Simulation summary

| Formula | Space group | Case | Method | Surface energy γ [J/m2] | experiment |
|---|---|---|---|---|---|
| monoclinic Tc₂P₃ (100) | C2/m, No. 12 | outermost layer P, subsurface P and P | DFT (r2SCAN) | 1.3 | - |
| Ba3HfSn2O9 | P-3m1 | (10-10) surface, ending in half a plane of O over BaSnO, 2 O and BaHfO | DFT (r2SCAN) | 1.4 | - |
| monoclinic titanium(II) oxide (010) | - | outermost layer TiO, subsurface TiO | DFT (r2SCAN) | 1.4 | - |
| ZrRhSi | Pnma | (001) surface, ending in Zr over Si | DFT (r2SCAN) | 2.5 | - |
| FeSi | Pm-3m | (110) surface, ending in FeSi over FeSi | DFT (r2SCAN) | 1.9 | - |
| rhombohedral YOF | R-3m | (10-11) surface, ending in F over Y | DFT (r2SCAN) | 1.1 | - |
| tetragonal YRu₂Si₂ (101) | I4/mmm, No. 139 | outermost layer Si, subsurface Ru | DFT (r2SCAN) | 2.3 | - |
| In2S3 | I41/amd | (112) surface, ending in half a plane of InS2 over InS2 and S | DFT (r2SCAN) | 0.4 | - |
| NiO | Fm-3m | (100) surface, ending in NiO over NiO | r2SCAN+U | 1.1 | - |
| tetragonal ordered In₀.₅Al₀.₅Sb (001) | I4̄2d, No. 122 | outermost layer a half layer of Sb, subsurface InAl | r2SCAN+rVV10 | 0.9 | - |
| tetragonal CaIn (101) | I4/mmm, No. 139 | outermost layer Ca, subsurface Ca and 2 In | DFT (r2SCAN) | 0.7 | - |
| tetragonal NiPdGe (101) | P4/nmm, No. 129 | outermost layer Pd, subsurface Ni | DFT (r2SCAN) | 1.6 | - |
| hcp gold (101̄1) | P6₃/mmc, No. 194 | outermost layer Au, subsurface Au | DFT (r2SCAN) | 1.0 | Au (Fm-3m): mean surface energy = 1.4 J/m² (solid-vapor) |
| A15 V₃Al (100) | - | outermost layer a half layer of V, subsurface V₂Al | DFT (r2SCAN) | 2.3 | - |
| monoclinic La₂SiO₅ (lanthanum monosilicate) | C2/c, No. 15 | (001)-oriented surface, outermost layer La, subsurface O | DFT (r2SCAN) | 1.0 | - |
| La5Ni6In11 | Cmmm | (110) surface, ending in half a plane of In over La and Ni | DFT (r2SCAN) | 1.1 | - |
| Na2Ti2Sb2O | I4/mmm | (001) surface, ending in Na over Sb | DFT (r2SCAN) | 0.2 | - |
| zircon erbium vanadate (100) | - | outermost layer O, subsurface ErVO₂ | DFT (r2SCAN) | 0.7 | - |
| rhombohedral CuTi₂S₄ (011̄2) | - | outermost layer S, subsurface S and Cu | DFT (r2SCAN) | 0.5 | - |
| trigonal Ba₃CaNb₂O₉ (barium calcium niobate) | P3̄m1, No. 164 | (011̄2)-oriented surface, outermost layer a half layer of O, subsurface BaNb | DFT (r2SCAN) | 0.8 | - |
| cubic Pt₃Al (111) | Pm3̄m, No. 221 | outermost layer Pt₃Al, subsurface Pt₃Al | DFT (r2SCAN) | 1.8 | - |
| tetragonal LiSrN (100) | P4₂/mmc, No. 131 | outermost layer a half layer of Sr₂N, subsurface Li₂N | DFT (r2SCAN) | 0.9 | - |
| Cd3ZnO4 | Pmn21 | (110) surface, ending in ZnO over CdO | DFT (r2SCAN) | 1.0 | - |
| monoclinic Y₄C₇ (010) | P2₁/c, No. 14 | outermost layer Y, subsurface Y and C | DFT (r2SCAN) | 1.9 | - |